DFT results

When cobalt carbonate in R$\bar{3}$c is calculated with r2SCAN+DMFT at 600 K with no U on the anions, the photon energy at which an insulator's absorption reaches 5 per μm by DMFT is 5.1 eV, the solar absorptance of an insulator's 200 nm film by DMFT is 0.00 %, the absorption coefficient at 633 nm by DMFT is 0.0 per μm, the reflectance at 633 nm by DMFT is 8 % and the paramagnet's gap in DMFT's optics is 3.7 eV.